According to r2SCAN + transition-state theory, interstitial H in amorphous InGaZnO4 (cooled at 270 K/ps) (168-atom sample no. 1) (remark: a learned potential made the glass; the activation energy is too high, to judge by measurements) has a log10 diffusion coefficient (cm²/s) of the defect with charge +1 at T = 100 °C of -18.1, a log10 diffusion coefficient (cm²/s) of the defect with charge +1 at T = 200 °C of -14.5 and a log10 diffusion coefficient (cm²/s) of the defect with charge +1 at T = 300 °C of -12.1.